Simulation summary

Within r2SCAN, B on Ga's site in wurtzite GaN in P63mc is found to have a r_min(B–N), charge state q = +1 of 1.53 Å and a magnitude of the B displacement from its lattice site for defect charge +1 of 0.51 Å.
B on N's site in Ta3N5 in Cmcm (on the 4c site with 4 Ta neighbours at a mean 2.14 Å) was studied in DD-RSH-CAM, where its r_min(B–N), charge state q = +4 equals 1.47 Å and its magnitude of the B displacement from its lattice site for defect charge +4 equals 3.19 Å.